DFT results

* MgLa2Ca in P4/mmm: LDA (remark: doubtful: it includes the strain energy of another functional's geometry) formation energy from the elements -0.01 eV/atom
* ordered GaSe0.5S0.5 in P3m1, uniaxially strained by +0.5% along [1-100]: LDA mean atomic volume 22.2 Å³/atom
* SnCu2BeSe3S in P1: HSE06 formation energy from the elements -0.56 eV/atom
* CrAu2O2 in P-3m1, cell parameters taken from Ag2CrO2: HSE06 (remark: without LO-TO splitting) highest-frequency Γ mode without LO–TO splitting 603 cm⁻¹